Simulation summary

LAK on r2SCAN geometries predicts that an H atom (of a hydroxyl; nearest O at 0.974 and 2.06 Å; its O has Zn at 1.95 Å (which has 3 O), In at 2.13 Å (4 O)) at an O vacancy holding two H (charge +2; as one H on metal and a hydroxyl; the missing O was bonded to 2 In and 1 Ga; nearest metals Ga at 1.7 Å, In at 2.0 Å, In at 2.3 Å, In at 3.6 Å and Zn at 4.6 Å) in low-density amorphous InGaZnO4 (4.75 g/cm³) (remark: such values missed their lab check, which had only other elements; a learned potential made the glass) has a ²H NMR quadrupolar coupling parameter C_Q of 0.270 MHz and a ηQ of 0.07.